{"formula": "EtCp(ads) → cyclo[C(CHCH3)CHCHCHCH](ads) + H(ads) on Ru(10-11)", "xc": "RPBE//rev-vdW-DF2", "remark": "not checked against measurements", "ΔEr (each adsorbed species calculated separately) [eV]": -0.52}
{"formula": "slab model of the orthorhombic Pca21 ZrO2 (111) surface (free-standing, 5 cation layers)", "case": "clean slab with relaxed in-plane lattice vectors, areas from the initial (as-cut) cell, polar axis along [001]", "xc": "r²SCAN+rVV10", "remark": "this method missed its lab check", "Δd_1,2/d_bulk (cation layers counted from the positive-polarization face) [%]": 0.8, "Δd_2,3/d_bulk (cation layers counted from the positive-polarization face) [%]": 1.9, "Δd_3,4/d_bulk (cation layers counted from the positive-polarization face) [%]": 1.9, "Δd_4,5/d_bulk (cation layers counted from the positive-polarization face) [%]": 1.3}
{"formula": "titanium trialuminide (Al3Ti)", "sg": "#139", "case": "substrate-free layer, 0.69 nm thick, parallel to the (112) plane, D022 structure, 3 atomic layers, 300 K, current along [11-1]", "xc": "DFT (r2SCAN)", "remark": "not checked against measurements; magnetic here, unlike the bulk, perhaps spuriously; functionals differ widely on its moments", "ballistic conductance normalised to width [G₀/nm]": 3.37, "specific ballistic conductance Gb/A [×10¹⁵ S/m²]": 0.381, "area-normalized ballistic conductance relative to bulk": 0.738, "electrical conductivity normalized to the bulk value for the same constant relaxation time": 0.512, "majority-spin fraction of the ballistic conductance [%]": 54}
{"formula": "substrate-free HfO2 film 6 cation layers thick, cut parallel to the (100) plane of the monoclinic P21/c crystal", "case": "1 O per face in a 27 Å² surface unit cell, each replaced with 2 Cl", "xc": "PBEsol on r²SCAN+rVV10 geometries", "remark": "not checked against measurements", "surface energy γ (mean of both faces, relative to the crystal and free HCl and H2O at 0 K) [J/m^2]": 1.1, "ΔE vs. bulk m-phase (P21/c) and free HCl and H2O at 0 K [meV per cation]": 305.1, "ΔE per O → 2 Cl exchange vs. the bare slab (HCl in, H2O out, negative if favorable) [eV]": -1.251, "absolute difference in E_vac between the top and bottom surfaces [eV]": 0.00}
{"formula": "bixbyite In2O3", "sg": "Ia-3", "case": "interstitial F, charge -1, no free-carrier scattering, 1e20 defects/cm³", "xc": "PBEsol (partly with r²SCAN force constants) + T-matrix and Boltzmann transport", "remark": "the same calculation in r2SCAN missed its lab check on dopants that give free carriers; the defect's scattering is probably a little low", "relative decrease in lattice thermal conductivity κL at room temperature [%]": 6.1, "1/κ_defective − 1/κ_pristine at room temperature [m K/kW]": 5.1}
{"formula": "gaseous WCl(OH)⁻", "case": "anion of: chloro(hydroxo)tungsten", "xc": "ωB97M-V//ωB97X-D3(BJ)", "spin multiplicity of the ground state": 4}
{"formula": "TiBr4/C49-TiSi2(021) (Si-terminated, a < c < b)", "xc": "rev-vdW-DF2", "remark": "this method missed its lab check; some starts fell apart, so it may be short-lived", "adsorption energy E_ads (negative = bound) [eV]": -0.54, "ΔEf (vs. Ti(s), HBr(g), H2(g)) [eV]": -5.42}
{"formula": "ZnEt2 adsorbed on bare θ-TaN(0001), ending in Ta", "case": "associative (non-dissociative) adsorption at 1.12 nm⁻²", "xc": "r²SCAN+rVV10", "remark": "the surface is metastable, as it has a lower form; at best metastable, as a reacted form is lower in r2SCAN+rVV10", "minimum Zn-Ta distance between adsorbate Zn and surface Ta [Å]": 2.68, "minimum C-Ta distance between adsorbate C and surface Ta [Å]": 2.29, "minimum H-Ta distance between adsorbate H and surface Ta [Å]": 2.00, "largest Zn-C bond length change upon adsorption [Å]": 0.308, "largest C-H bond length change upon adsorption [Å]": 0.162, "largest change in C-C bond length on adsorption [Å]": -0.014}
{"formula": "the gas-phase dissociation C2H6⁺ → C2H5 + H⁺", "case": "parent molecule: ethane", "xc": "ωB97M-V//ωB97X-D3(BJ)", "remark": "not checked against measurements", "D(0 K) [eV]": 6.42}
{"formula": "zinc blende SiGe", "case": "Ag_Si defect, atomically ordered alloy, global-minimum geometry for each charge state q", "xc": "DD-r²SCAN", "remark": "the spin is unsure; not checked against measurements", "transition level ε(+/0) measured from the VBM [eV]": 0.17, "shift per unit pressure of the (+1/0) defect level measured from the valence band edge, ET − EV [meV/GPa]": -2, "d(EC − ET)/dp, +1/0 level [meV/GPa]": -15}
{"formula": "Rh(111) with a terrace F density of 9.1 per nm²", "case": "etch step *RhF2 + *F → RhF3(g) (the Rh is an adatom, and takes F from the terrace), in-plane supercell area: 0.99 nm2", "xc": "r²SCAN+rVV10", "remark": "r2SCAN+rVV10's magnetism here may be an artefact", "r(Rh-F) at the TS, bond formed [Å]": 2.59, "interatomic Rh-F distance in the activated complex (bond cleaved by the reaction) [Å]": 2.41, "minimum possible magnitude of the TS imaginary frequency [cm^-1]": 136}
{"formula": "few-layer WSe2 (N = 3) in the AbA CaC AbA configuration", "case": "stacking read from the bottom up, capitals denote anions, perpendicular displacement field D/ε0, positive from bottom to top, ions clamped, steps taken as upper minus lower vacuum with the bare field's potential drop subtracted", "xc": "rev-vdW-DF2", "remark": "not checked against measurements", "electrostatic potential difference at 2 V/nm (above minus below, excluding the applied field's own drop) [mV]": 3402.0}
{"formula": "Y-substituted wurtzite Al0.75Sc0.25N (8.33% cation-site substitution)", "case": "(0001)-oriented film at -1% biaxial strain, single Al32Sc12Y4N48 special quasirandom structure", "xc": "DFT (r2SCAN)", "remark": "the same calculation in HSE06 missed its lab check", "calculated band gap (counting any defect levels) [eV]": 3.7}
{"formula": "quartz (silicon dioxide)", "sg": "#154", "case": "Pd_Si defect, charge-state-specific ground-state geometry", "xc": "HSEsol", "remark": "not checked against measurements", "relaxation volume for q = +1, EF at the VBM [Å³]": -4.1, "relaxation volume in charge state +1 with the Fermi level at the conduction band minimum [Å³]": 12.6}
{"formula": "InGaZnO4 (amorphous, low density, 5.53 g/cm³)", "case": "In atom (neighbours O at 2.05, 2.06, 2.19, 2.26, 2.30 and 2.52 Å; nearest metal In at 3.10 Å; 4.59 Å from the defect) at an O vacancy (charge +1; the missing O was bonded to 2 In and 1 Ga; nearest metals In at 1.9 Å, In at 2.2 Å, Ga at 2.9 Å, Ga at 3.2 Å and Zn at 3.2 Å)", "xc": "DFT (r2SCAN)", "remark": "a learned potential made the glass; this form is never the stable one in HSE06", "spin-up minus spin-down s-electron count in the atomic PAW sphere [electrons]": 0.001, "atomic p spin population (PAW sphere) [electrons]": 0.000, "net spin of d character in the atom's projector augmented-wave sphere [electrons]": 0.000}
{"formula": "cyclo[BBB] surface species on iridium (211)", "xc": "optB88-vdW//rev-vdW-DF2", "remark": "the same calculation in rev-vdW-DF2 missed its lab check; some starts fell apart, so it may be short-lived", "formation energy referenced to gas-phase BH3 and H2 [eV]": -3.28}